{"formula": "α-cristobalite SiO₂(101) surface with 4.9 single silanol groups per nm²", "case": "C atom (in C4H10InO3; bonded to 3 H and C; one of 2 alike) of the adsorbed product of the step O-InEt2* + O3 → O-InEt(OOOEt)* (earlier: InEt3 binds at O-H and loses Et as C2H6), areal coverage of 0.61 per square nanometer", "xc": "r2SCAN ΔSCF on r2SCAN+rVV10 geometries", "remark": "its lab check passed, but had no case like this; the product may have lower forms", "EB(C 1s) (adsorbate-free surface E_vac = 0, calibrated to one experimental line) [eV]": 290.31}
{"formula": "aluminum nitride (AlN)", "sg": "#186", "case": "cleavage along the (0001) plane, wz, cut across a 1.90 Å interplanar spacing, Al/N terminations on opposite sides", "xc": "DFT-r2SCAN", "traction at a rigid opening displacement of 1.4 Å [GPa]": 34.2, "traction at a rigid opening displacement of 1.9 Å [GPa]": 16.1, "traction at a rigid opening displacement of 2.6 Å [GPa]": 3.93, "traction at a rigid opening displacement of 3.6 Å [GPa]": 0.74}
{"formula": "amorphous mixed oxide of indium, gallium and zinc in the atomic proportions 10:1:1", "case": "In atom (bonded to 5 O; 3.57 Å from the defect) at an O vacancy (charge +2; the missing O was bonded to 2 In and 1 Zn; nearest metals In at 2.4 Å, Zn at 2.5 Å, In at 2.6 Å, In at 3.3 Å and In at 3.6 Å)", "xc": "DFT-r2SCAN", "remark": "such values missed their lab check, which had only other elements; a learned potential made the glass; the structure isn't a minimum in HSE06; includes a lasting rearrangement of the glass", "¹¹⁵In quadrupolar coupling constant C_Q [MHz]": -245, "η (EFG)": 0.27}
{"formula": "amorphous In-Ga oxide (In:Ga = 2:1)", "case": "O atom (bonded to 4 In; 3.98 Å from the defect) at interstitial H (charge +1; as a hydroxyl; nearest metals In at 2.3 Å, In at 2.5 Å, In at 2.8 Å, In at 2.8 Å and In at 2.8 Å)", "xc": "LAK on r2SCAN geometries", "remark": "such values missed their lab check; a learned potential made the glass", "¹⁷O quadrupolar coupling constant C_Q [MHz]": 1.09}
{"formula": "reaction I2* → 2 I* on Si-terminated MnP-type RhSi(011) (axes b < a < c) precovered with 8.8 Cl per nm²", "case": "periodic surface cell of 1.58 square nanometres", "xc": "RPBE//rev-vdW-DF2", "remark": "the saddle has no imaginary mode on a rigid slab; the reactant is unbound in this method, so this means little", "intrinsic activation energy of the surface step, from the adsorbed reactant [eV]": 0.90}
{"formula": "platinum cobalt oxide (PtCoO₂)", "sg": "#166", "case": "delafossite structure, in shear on (0001) along [01-10], other stresses relaxed", "xc": "DFT-r2SCAN", "d(Pt–O) of the most stretched bond at shear strain γ = 36.8% [Å]": 2.161, "d(Pt–O) of the most stretched bond at shear strain γ = 38.5% [Å]": 2.202, "d(Pt–O) of the most stretched bond at shear strain γ = 42% [Å]": 2.424}
{"formula": "Si(100)-(2×1) with the dangling bond of every dimer atom saturated by one F", "case": "N atom (bonded to 2 C and Sn, and to Si of the surface) of intact adsorbed Sn(NMe2)4, areal coverage of 0.85 per square nanometer", "xc": "r2SCAN+rVV10", "remark": "at best metastable, as a reacted form is lower", "min. N-C bond distance [Å]": 1.47, "d_max(N–C) [Å]": 1.49, "d_N-Sn [Å]": 2.29, "bond length between adsorbate N and surface Si [Å]": 1.91, "height h above the top non-H atom of the adsorbate-free slab [Å]": 0.2}
{"formula": "the aqueous oxidation of the Si-Ge bond of Si(GeH3)(OH)2-GeH3 (a cluster model of SiGe) by H2O2", "case": "no further explicit waters, etchant at 1 mol/L, one-step oxidation", "xc": "r2SCAN-D4/SMD//B3LYP-D4", "remark": "this method missed its lab check", "relative Gibbs energy of the pre-reactive complex (25 °C, separated reactants as zero) [kJ/mol]": 20.3, "activation Gibbs energy ΔG‡ with respect to separated reactants, Si–O and Ge–O bonds forming, Si–Ge and O–O bonds breaking, H transfer, 25 °C [kJ/mol]": 69.2, "Gibbs free energy of the product complex relative to the separated reactants at 25 °C [kJ/mol]": -455.6}
{"formula": "Ga-Gd co-doped h-BN-like AlN (12.5% Ga, 12.5% Gd of cation sites), constrained to be planar", "case": "stress-free, Al₃₆Ga₆Gd₆N₄₈ SQS supercell, one configuration", "xc": "DFT-PBEsol", "remark": "not checked against measurements", "total energy relative to the wurtzite structure [meV per formula unit]": 224.3}
{"formula": "amorphous mixed oxide of indium, gallium and zinc in the atomic proportions 4:1:1", "case": "In atom (with a share of the trapped electrons; neighbours O at 2.17, 2.18, 2.20 and 2.26 Å; H at 2.12 Å; nearest metal In at 2.69 Å; 1.79 Å from the defect) at an O vacancy holding one H (charge -1; as H on metal; the missing O was bonded to 4 In; nearest metals In at 1.8 Å, In at 2.1 Å, In at 2.5 Å, In at 2.5 Å and Ga at 3.4 Å)", "xc": "r2SCAN ΔSCF", "remark": "not checked against measurements; a learned potential made the glass; it may ionize in a larger cell; metals trap two of the electrons, and in HSE06 such forms are almost never as stable as charge +1; without the cell's charged background, about 0.2 eV higher per unit of positive charge", "In 3d chemical shift in binding energy, referenced to the average of all In sites in the defect-free film [eV]": -0.04}
{"formula": "monoclinic ZrO₂", "case": "Ti_Zr-Va_O, charge -1, spin 1/2, on the O site with 3 Zr at a mean 2.09 Å, about C1 symmetry, nucleus: O with 3 Zr at 2.11 to 2.22 Å and 1 Ti at 2.22 Å, 2.22 Å from the atom with the most spin", "xc": "DFT-HSE06", "isotropic ¹⁷O hyperfine constant A_iso [MHz]": -0.59, "A_dip(¹⁷O) (A∥ = A_iso + 2A_dip) [MHz]": -2.21, "¹⁷O quadrupolar coupling constant CQ [MHz]": -0.63, "quadrupole asymmetry parameter": 0.58, "Voronoi spin population of the atom [electrons]": 0.020, "spin-up minus spin-down p occupation in the atom's PAW sphere [electrons]": 0.002}
{"formula": "thermal ALD of NiAl on Al-terminated NiAl(100) from Ni(EtCp)2, then Al(CH3)2Cl, then H2", "case": "doses: 10 Pa for 2 s then 100 Pa for 10 s then 100 Pa for 10 s, with 5 s purges", "xc": "a mean-field microkinetic model on r2SCAN+rVV10//rev-vdW-DF2 (worse than guessing on published processes)", "remark": "this model missed its lab check; the model has no sink for the precursor's carbon, so any that stays limits growth; no growth of NiAl; that may be false, as this functional puts deposition too far uphill", "net number of Al atoms deposited per unit area per cycle at 100 °C [atoms/nm²]": 0.00, "net number of Ni atoms deposited per unit area per cycle at 100 °C [atoms/nm²]": 0.00}
{"formula": "a-Ta₂O₅ with OH coverage of 4.7 nm⁻²", "case": "surface Ta atom (bonded to 5 O, and to O of the adsorbate; 3.7 Å below the adsorbate-free surface's top heavy atom) beside intact adsorbed acetic acid, areal coverage of 0.79 per square nanometer", "xc": "HSE06 ΔSCF on r2SCAN+rVV10 geometries", "remark": "its lab check passed, but had no case like this; one small patch, and a learned potential made the glass; the surface is metastable, as it has a lower form; its calibration, in a metal, may not carry over; at best metastable, as a reacted form is lower; less sure for a transition metal in a compound", "EB(Ta 4f7/2) (adsorbate-free surface E_vac = 0, calibrated to one experimental line) [eV]": 31.02}
{"formula": "gaseous FeS2", "case": "name: iron disulfide", "xc": "G0W0@ωB97X-D3(BJ)//ωB97X-D3(BJ)", "remark": "not checked against measurements; a ground state's spin is unsure; spin-contaminated", "EB of occupied level 13 (numbered from the HOMO, degenerate levels grouped) [eV]": 20.5, "EB of occupied level 14 (numbered from the HOMO, degenerate levels grouped) [eV]": 21.0, "EB of occupied level 15 (numbered from the HOMO, degenerate levels grouped) [eV]": 21.7}
{"formula": "cubic Y2O3", "sg": "Ia-3", "case": "Al on Y's site, charge -1, spin 1/2, on the Y site with 6 O at a mean 2.28 Å, about C1 symmetry, nucleus: Y with 6 O at 2.22 to 2.47 Å, with the most spin", "xc": "PBEsol on HSE06 geometries", "Voronoi spin population of the atom [electrons]": 0.188}
{"formula": "a-Ga-Zn-O (cation ratio Ga:Zn = 1:2)", "case": "Ga atom (bonded to 4 O; 2.88 Å from the defect) at interstitial H (charge -1; as H on metal; nearest metals Zn at 1.6 Å, Ga at 2.9 Å, Zn at 3.0 Å, Zn at 3.2 Å and Ga at 3.4 Å)", "xc": "DFT-r2SCAN", "remark": "not checked against measurements; a learned potential made the glass; usually not the lowest form at this charge; without the cell's charged background, about 0.2 eV higher per unit of positive charge; with the core hole its sign may differ", "initial-state chemical shift of the Ga 1s binding energy from its mean in the defect-free film [eV]": -0.23, "initial-state contribution to the Ga 1s binding energy shift, referenced to the same atom with no defect present [eV]": -0.03}